Computed values

formula  symmetry  system  theory  remark  result
SiO2/Si0.75Ge0.25(001) system with the in-plane lattice parameter fixed to that of Si  -  Si atom (bonded to 1 H at 1.70 Å, 3 Si at 2.32 to 2.33 Å and 1 Ge at 2.56 Å; bonded to the added H; 7.7 Å into the Si0.75Ge0.25 from the interface) at interstitial H (charge -1; 8.7 Å into the Si0.75Ge0.25 from the interface) in a stack  r²SCAN ΔSCF on HSE06 geometries  atoms' shifts narrowly missed their lab check; one small model of the interface; the alloy is an ordered stand-in; the frozen core made Si's shifts 12% too large in test molecules  E_B(Si 2p) − ⟨E_B⟩(Si 2p inside defect-free Si0.75Ge0.25) -0.49 eV
(001)Si/SiO2 structure  -  Si atom (bonded to 3 O at 1.62 to 1.65 Å and 1 C at 1.83 Å; bonded to the added C; 3.2 Å into the amorphous SiO2 from the interface) at a Si dangling bond (backed by three O) with added CH3 (charge 0; 2.8 Å into the amorphous SiO2 from the interface) in a stack  HSE06 ΔSCF  atoms' shifts narrowly missed their lab check; one small model of the interface; the frozen core made Si's shifts 12% too large in test molecules  Si 2p CLS vs. the same atom with the defect absent -0.30 eV
(001)Si/Si4O5N2 structure  -  Si atom (bonded to 3 Si at 2.37 to 2.44 Å; 3.2 Å from the defect's centre; 0.8 Å into the Si from the interface) at an O vacancy with added H (charge -1; 2.1 Å into the amorphous Si4O5N2 from the interface) in a stack  PBEsol ΔSCF on HSE06 geometries  atoms' shifts narrowly missed their lab check; one small model of the interface; the frozen core made Si's shifts 12% too large in test molecules  Si 2p CLS vs. the same atom with the defect absent -2.08 eV; initial-state component of the Si 2p CLS vs. the same atom in the defect-free cell -1.73 eV; screening part of the defect-induced Si 2p core-level shift (same atom, with vs. without the defect) -0.35 eV
GaN/SiO2 heterostructure formed on the polar surfaces of GaN  -  Si atom (bonded to 4 O at 1.57 to 2.04 Å; 4.3 Å from the defect's centre; 2.5 Å into the amorphous SiO2 from the interface at the Ga face (0001) of GaN) at an O vacancy with added H (charge +3; 1.6 Å into the amorphous SiO2 from the interface at the Ga face (0001) of GaN) in a stack  HSE06 ΔSCF  atoms' shifts narrowly missed their lab check; one small model of the interface; atoms move off their sites; the passivant doesn't stay bonded at the defect; the frozen core made Si's shifts 12% too large in test molecules  Si 2p core-level shift with respect to the mean binding energy in the interior of a-SiO2 without the defect 1.94 eV
a-Hf0.5Zr0.5O2/a-SiO2 stack  -  Si atom (bonded to 4 O at 1.57 to 1.73 Å; 2.1 Å from the defect's centre; 1.6 Å into the amorphous SiO2 from the interface) at an O vacancy (charge +2; 3.1 Å into the amorphous SiO2 from the interface) in a stack  PBEsol ΔSCF on HSE06 geometries  atoms' shifts narrowly missed their lab check; one small model of the interface; includes a wider rearrangement of the stack; the frozen core made Si's shifts 12% too large in test molecules  Si 2p core-level shift with respect to the mean binding energy in the interior of a-SiO2 without the defect 0.63 eV; initial-state contribution to the Si 2p core-level shift relative to the mean line position inside defect-free amorphous SiO2 0.88 eV; total minus initial-state Si 2p BE shift, both measured from the mean line inside the amorphous SiO2 with the defect absent -0.25 eV
SiO2 on the {0001} faces of 4H-SiC  -  Si atom (bonded to 3 O at 1.60 to 1.66 Å and 1 C at 2.03 Å; 1.2 Å from the defect's centre; 1.1 Å into the amorphous SiO2 from the interface at the C face (000-1) of 4H-SiC) at an O vacancy (charge 0; 0.7 Å into the amorphous SiO2 from the interface at the C face (000-1) of 4H-SiC) in a stack  r²SCAN ΔSCF on HSE06 geometries  atoms' shifts narrowly missed their lab check; one small model of the interface; the frozen core made Si's shifts 12% too large in test molecules  Si 2p CLS vs. the same atom with the defect absent -0.33 eV
monoclinic ZrO2  P21/c  Hf on Zr's site next to Si on Zr's site, charge 0, atom: Si with 4 O at 1.64 to 1.71 Å, part of the defect  HSE06 ΔSCF on r²SCAN geometries  such values missed their lab check; the frozen core may make Si's shifts 10 to 20% too large  Si 2p binding energy minus that of silicon substituting for zirconium in charge state 0 0.03 eV
Al0.25Ga0.75N/Si3N4 heterostructure formed on the polar surfaces of Al0.25Ga0.75N  -  Si atom (bonded to 2 N at 1.81 to 1.85 Å and 2 Si at 2.25 to 2.32 Å; 1.1 Å from the defect's centre; 3.7 Å into the amorphous Si3N4 from the interface at the N face (000-1) of Al0.25Ga0.75N) at an N vacancy (charge -1; 3.7 Å into the amorphous Si3N4 from the interface at the N face (000-1) of Al0.25Ga0.75N) in a stack  r²SCAN ΔSCF on HSE06 geometries  atoms' shifts narrowly missed their lab check; one small model of the interface; the frozen core made Si's shifts 12% too large in test molecules  Si 2p CLS vs. the same atom with the defect absent -1.76 eV
C-type Y2O3  -  H_i-Si_Y pair, charge 0, on the Y site with 6 O at 2.28 Å, atom: Si with 1 H at 1.45 Å and 3 O at 1.68 Å, part of the defect  PBEsol ΔSCF on r²SCAN geometries  such values missed their lab check; the frozen core may make Si's shifts 10 to 20% too large  Si 2p binding energy minus that of silicon substituting for yttrium in charge state +1 -0.76 eV
pseudomorphic Si0.5Ge0.5/Si(001)  -  Si atom (bonded to 2 Si at 2.35 to 2.59 Å and 2 Ge at 2.38 to 2.49 Å; 2.1 Å from the defect's centre; 3.5 Å into the Si0.5Ge0.5 from the interface) at a Ge vacancy (charge -2; 2.1 Å into the Si0.5Ge0.5 from the interface) in a stack  PBEsol ΔSCF on HSE06 geometries  atoms' shifts narrowly missed their lab check; one small model of the interface; the frozen core made Si's shifts 12% too large in test molecules  Si 2p CLS vs. the same atom with the defect absent -0.59 eV; initial-state component of the Si 2p CLS vs. the same atom in the defect-free cell -0.41 eV; screening part of the defect-induced Si 2p core-level shift (same atom, with vs. without the defect) -0.18 eV
SiO2 on Si3N4  -  Si atom (bonded to 3 N at 1.75 to 1.79 Å and 1 Si at 2.42 Å; 1.5 Å from the defect's centre; 0.5 Å into the amorphous Si3N4 from the interface) at an O vacancy (charge -1; spin moment 1 μB; 0.3 Å into the amorphous Si3N4 from the interface) in a stack  PBEsol ΔSCF on HSE06 geometries  atoms' shifts narrowly missed their lab check; one small model of the interface; the mean of any spin-split line; the carrier is trapped on other atoms nearby; the frozen core made Si's shifts 12% too large in test molecules  Si 2p CLS vs. the same atom with the defect absent -1.09 eV
4H-SiC  -  Si_C-C_Si pair, 4H polytype, charge 0, on the Si site with 4 C at 1.88 to 1.89 Å and the C site with 4 Si at 1.88 to 1.90 Å, atom: Si with 1 C at 1.85 Å and 3 Si at 2.19 to 2.20 Å, part of the defect  HSE06 ΔSCF on r²SCAN geometries  such values missed their lab check; the frozen core may make Si's shifts 10 to 20% too large  Si 2p BE shift referenced to the mean over Si sites in the pristine host -2.34 eV
interface model of monoclinic HfO2(001) on a-SiO2  -  Si atom (bonded to 3 O at 1.66 to 1.71 Å and 1 Hf at 3.08 Å; 1.3 Å from the defect's centre; 0.7 Å into the amorphous SiO2 from the interface) at an O vacancy (charge 0; 0.6 Å into the amorphous SiO2 from the interface) in a stack  HSE06 ΔSCF  atoms' shifts narrowly missed their lab check; one small model of the interface; the frozen core made Si's shifts 12% too large in test molecules  Si 2p core-level shift with respect to the mean binding energy in the interior of a-SiO2 without the defect -2.14 eV